First-principles data

- rhombohedral intermetallic Zr2VAl3 [R-3m], AFM stacking of FM (10-10) layers: HSE06 (remark: doubtful: it includes the strain energy of another functional's geometry) relative energy vs. FM start -85.21 meV per V atom